Calculated properties

Q: What does DFT-HSE06 give for the (010) surface of CoNi [Pnma] (7.9 Å film) (remark: doubtful: it includes the strain energy of another functional's geometry)?
A: The surface energy γ is 1.5 J/m^2.

Q: What does DFT-HSE06 give for a (10-11)-oriented surface of Ir2CaO6 [P-31m] (6.6 Å thick layer) (remark: doubtful: it includes the strain energy of another functional's geometry)?
A: The surface energy γ is 0.8 J/m^2.

Q: What does HSEsol give for a (110)-oriented surface of Al3Cu2Sr4 [C2/m] (11.7 Å thick layer) (remark: doubtful: it includes the strain energy of another functional's geometry)?
A: The surface energy γ is 0.8 J/m^2.

Task: estimate the DFT (LDA) result for the (010) surface of Pb3Sn2SeTe4 [Imm2] (12.6 Å film) (remark: doubtful: it includes the strain energy of another functional's geometry).
Answer: surface energy γ 0.3 J/m^2

Task: estimate the WC result for a (001)-oriented surface of CaLiSb [Pnma] (8.2 Å thick layer).
Answer: surface energy γ 0.9 J/m^2

Task: estimate the DFT-PBEsol result for the (010) surface of K2AgAuS2 [C2/m] (6.3 Å film).
Answer: surface energy γ 0.2 J/m^2

Task: estimate the DFT-HSE06 result for a (10-10)-oriented surface of In3NiPd [P-3m1] (15.4 Å thick layer) (remark: doubtful: it includes the strain energy of another functional's geometry).
Answer: surface energy γ 1.2 J/m^2

Q: What does PBEsol+SOC give for a (110)-oriented surface of RuPu [Pm-3m] (4.7 Å thick layer) (remark: doubtful)?
A: The surface energy γ is 1.4 J/m^2.